{"formula": "monoclinic Mg4SnSe2STe2", "sg": "#6", "xc": "DFT (PBEsol)", "formation energy from the elements [eV atom⁻¹]": -0.9}
{"formula": "monoclinic Ti2Ru3Ni2Al3", "sg": "#12", "xc": "DFT (PBEsol)", "formation energy from the elements [eV atom⁻¹]": -0.7}
{"formula": "trigonal Ti3MoRh2", "sg": "#164", "xc": "DFT (PBEsol)", "formation energy from the elements [eV atom⁻¹]": -0.7}
{"formula": "monoclinic CuSbS2", "sg": "#15", "xc": "SOGGA", "remark": "doubtful: it includes the strain energy of another functional's geometry", "formation energy from the elements [eV atom⁻¹]": -0.2, "measured": "CuSbS2 (Pnma): formation enthalpy -119 kJ/mol (298 K, EMF)"}
{"formula": "tetragonal Rh8Ni", "sg": "#139", "xc": "r²SCAN+rVV10", "formation energy from the elements [eV atom⁻¹]": 0.0}
{"formula": "BaRh2In5", "sg": "Immm", "xc": "OFR2", "remark": "doubtful: it includes the strain energy of another functional's geometry", "formation energy from the elements [eV atom⁻¹]": -0.5}
{"formula": "AgZnPS4", "sg": "I-4", "xc": "DFT (PBEsol)", "formation energy from the elements [eV atom⁻¹]": -0.4}
{"formula": "orthorhombic CsHg2GaSe4", "sg": "#23", "xc": "HSE06 hybrid DFT", "formation energy from the elements [eV atom⁻¹]": -0.7}